Computed values

Calculations on Nb5 O9 Sr2 [P4/mmm] with r2SCAN yield a formation energy per atom of -2.79 eV/atom.
With PBE, we obtain for Li2 Mg1 [P6/mmm] a density ρ of 1.04 g/cm³, a signed distance to the hull of all other phases (positive above) of 2 meV/atom, an energy of cohesion of 1.61 eV/atom and a total density of states (TDOS) at E$_{F}$ of 0.55 per eV per atom.
With r2SCAN+rVV10, we obtain for Au1 Cu1 S4 [P2$_{1}$/m] a formation energy per atom of -0.05 eV/atom.
Calculations on Co3 O14 P4 [P2$_{1}$/c] (element: Li) with r2SCAN+U yield an average Li intercalation voltage of 5.02 V and a Li insertion capacity of 25 mAh/g.
Calculations on Al2 Cr1 O6 Sc1 [R3] with r2SCAN+U yield a formation energy per atom of -3.22 eV/atom.
Calculations on O11 S2 Te1 Zn3 [P1] with r2SCAN yield a formation energy per atom of -1.46 eV/atom.
With HSE06, we obtain for Na3P11 [Pbcn] a theoretical smallest direct band-gap energy E$_{g}$,dir of 2.65 eV, a density ρ of 2.07 g/cm³ and a signed distance to the hull of all other phases (positive above) of -5 meV/atom.
Calculations on Mo1 Na1 O6 W1 [F-43m] with PBE yield a net magnetic moment μ of 0.00 μB/atom.
With PBE, we obtain for B4 Cl2 Zr3 [P-3m1] a net magnetic moment μ of 0.00 μB/atom.
In experiments on NiCl2 (R-3m), the density is 3.51 g/cm³ (hexagonal) and the cohesive energy is 3.37 eV per atom (heats of formation). Calculations on CdCl2-type NiCl$_{2}$ [R-3m] with r2SCAN yield a density ρ of 3.44 g/cm³, a signed distance to the hull of all other phases (positive above) of -374 meV/atom and an energy of cohesion of 3.49 eV/atom.
Calculations on Au1 F8 Sn1 [C2/m] with PBE yield a density ρ of 4.76 g/cm³, a signed distance to the hull of all other phases (positive above) of 58 meV/atom and an energy of cohesion of 3.12 eV/atom.
Measurements on I2 Pb1 (trigonal, P-3m1) find a formation enthalpy of -175.5 kJ/mol (298 K). With PBE, we obtain for I2 Pb1 [I4/mmm] a formation energy per atom of -0.51 eV/atom.
Calculations on MgThSe3 [Pnma] with r2SCAN+rVV10 yield a bulk modulus B of 67 GPa.
Calculations on As1 Cd1 Rb1 [P4/nmm] with PBE yield a density ρ of 4.93 g/cm³, a signed distance to the hull of all other phases (positive above) of -67 meV/atom and an energy of cohesion of 1.90 eV/atom.
Calculations on Co1 H1 Mn1 O4 [P2$_{1}$/m] with r2SCAN yield a cell volume per atom of 7.8 Å3/atom.
Calculations on Fe2 Mg1 Ni1 O6 [R-3] with r2SCAN+rVV10 yield a density ρ of 5.05 g/cm³, a signed distance to the hull of all other phases (positive above) of 14 meV/atom and an energy of cohesion of 5.12 eV/atom.